First-principles data

TbPtGa [No. 62] was studied in r²SCAN, where its 11 component of the elastic stiffness tensor in Voigt notation equals 152 GPa, its 12 component of the elastic stiffness tensor in Voigt notation equals 87.7 GPa, its 13 component of the elastic stiffness tensor in Voigt notation equals 92.4 GPa, its 22 component of the elastic stiffness tensor in Voigt notation equals 201 GPa, its 23 component of the elastic stiffness tensor in Voigt notation equals 112 GPa and its 33 component of the elastic stiffness tensor in Voigt notation equals 184 GPa.

Within r2SCAN+rVV10, PdC6N4H8Cl2 [P-1] is found to have a 45 component of the elastic stiffness tensor in Voigt notation of 2.2 GPa, a 46 component of the elastic stiffness tensor in Voigt notation of 4.2 GPa and a 56 component of the elastic stiffness tensor in Voigt notation of 1.3 GPa.

Within r²SCAN, La₃Pt₂ [No. 148] is found to have a 15 component of the elastic stiffness tensor in Voigt notation of 0.8 GPa.

CsCuUTe₃ [No. 63] was studied in r2SCAN+rVV10, where its 44 component of the elastic stiffness tensor in Voigt notation equals 10.0 GPa, its 55 component of the elastic stiffness tensor in Voigt notation equals 15.7 GPa and its 66 component of the elastic stiffness tensor in Voigt notation equals 17.1 GPa.

Within r²SCAN, Cu₂Ag₂AuZn₂ [No. 12] is found to have a 44 component of the elastic stiffness tensor in Voigt notation of 60.3 GPa, a 55 component of the elastic stiffness tensor in Voigt notation of 27.5 GPa, a 66 component of the elastic stiffness tensor in Voigt notation of 60.8 GPa, a 15 component of the elastic stiffness tensor in Voigt notation of -12.1 GPa, a 25 component of the elastic stiffness tensor in Voigt notation of 1.9 GPa and a 35 component of the elastic stiffness tensor in Voigt notation of 13.0 GPa.

Zr₃InN [No. 12] was studied in r²SCAN, where its 11 component of the elastic stiffness tensor in Voigt notation equals 240 GPa, its 12 component of the elastic stiffness tensor in Voigt notation equals 77.7 GPa, its 13 component of the elastic stiffness tensor in Voigt notation equals 62.5 GPa, its 22 component of the elastic stiffness tensor in Voigt notation equals 241 GPa, its 23 component of the elastic stiffness tensor in Voigt notation equals 117 GPa and its 33 component of the elastic stiffness tensor in Voigt notation equals 176 GPa.

Ag₂GeTeO₆ [No. 146] was studied in r²SCAN, where its 11 component of the elastic stiffness tensor in Voigt notation equals 223 GPa, its 12 component of the elastic stiffness tensor in Voigt notation equals 110 GPa, its 13 component of the elastic stiffness tensor in Voigt notation equals 68.5 GPa, its 33 component of the elastic stiffness tensor in Voigt notation equals 149 GPa, its 44 component of the elastic stiffness tensor in Voigt notation equals 0.5 GPa and its 14 component of the elastic stiffness tensor in Voigt notation equals 5.7 GPa.

C₆H₆OS₄ [No. 9] was studied in r2SCAN+rVV10, where its 46 component of the elastic stiffness tensor in Voigt notation equals 2.2 GPa.

BaMgZnV₂O₈ [No. 45] was studied in r²SCAN, where its 11 component of the elastic stiffness tensor in Voigt notation equals 147 GPa, its 12 component of the elastic stiffness tensor in Voigt notation equals 64.3 GPa, its 13 component of the elastic stiffness tensor in Voigt notation equals 64.0 GPa, its 22 component of the elastic stiffness tensor in Voigt notation equals 147 GPa, its 23 component of the elastic stiffness tensor in Voigt notation equals 80.7 GPa and its 33 component of the elastic stiffness tensor in Voigt notation equals 148 GPa.

YMgRhIn₃ [No. 51] was studied in r²SCAN, where its 11 component of the elastic stiffness tensor in Voigt notation equals 105 GPa, its 12 component of the elastic stiffness tensor in Voigt notation equals 73.3 GPa, its 13 component of the elastic stiffness tensor in Voigt notation equals 53.0 GPa, its 22 component of the elastic stiffness tensor in Voigt notation equals 109 GPa, its 23 component of the elastic stiffness tensor in Voigt notation equals 60.5 GPa and its 33 component of the elastic stiffness tensor in Voigt notation equals 141 GPa.

Within r²SCAN, Sr₂InGa₄Al₃ [No. 115] is found to have a 11 component of the elastic stiffness tensor in Voigt notation of 89.2 GPa, a 12 component of the elastic stiffness tensor in Voigt notation of 45.6 GPa, a 13 component of the elastic stiffness tensor in Voigt notation of 27.5 GPa, a 33 component of the elastic stiffness tensor in Voigt notation of 131 GPa, a 44 component of the elastic stiffness tensor in Voigt notation of 27.3 GPa and a 66 component of the elastic stiffness tensor in Voigt notation of 32.0 GPa.

Mn₂FeSnO₆ [No. 1] was studied in r2SCAN+U, where its 11 component of the elastic stiffness tensor in Voigt notation equals 300 GPa, its 12 component of the elastic stiffness tensor in Voigt notation equals 154 GPa, its 13 component of the elastic stiffness tensor in Voigt notation equals 123 GPa, its 22 component of the elastic stiffness tensor in Voigt notation equals 283 GPa, its 23 component of the elastic stiffness tensor in Voigt notation equals 123 GPa and its 33 component of the elastic stiffness tensor in Voigt notation equals 265 GPa.